[DFT-HSE06] HgIn2PbCl4 [C2/m]: calculated band gap E_g = 1.96 eV
[DFT-r2SCAN] Ba6SeS4 [C2/m]: calculated band gap E_g = 0.00 eV
[DFT-HSE06] Sr2Cu2OSeF2 [P4mm]: calculated band gap E_g = 1.69 eV
[DFT-PBEsol] CoZnSn, (100) thin film, about 10 Å thick, orientation given in the ordered crystal's axes, with manganese in place of the outermost cobalt: calculated band gap E_g = 0.00 eV
[HSE12s] BaCaCdPAs [Cmc2_1], (010) slab, 8.6 Å thin film: calculated band gap E_g = 1.01 eV
[DFT-r2SCAN] TiFeIrIn [F-43m] (remark: doubtful: the gap is so narrow that the bands may be crossed or inverted): calculated band gap E_g = 0.04 eV
[HISS] Ti3Nb2Ru5 [P2/m], (110) slab, 11.2 Å thin film: calculated band gap E_g = 0.00 eV
[N12] Sc4RuCo [I422], (100) surface, 15.6 Å film: calculated band gap E_g = 0.00 eV
[HISS] ZrAg5 [P4/mmm]: calculated band gap E_g = 0.00 eV
[HISS] B19 MoRh, (001) slab, 14.3 Å thin film: calculated band gap E_g = 0.00 eV; vs expt.: bulk MoRh (phase not stated): band gap 0 eV (a metal, no gap)
[DFT-HSE06] Ta5Mo4Ni [P4/mmm], (110) slab, 6.8 Å thin film: calculated band gap E_g = 0.00 eV
[DFT-HSE06] Zr4NbC4 [I4/m], (001) surface, 4.7 Å film: calculated band gap E_g = 0.00 eV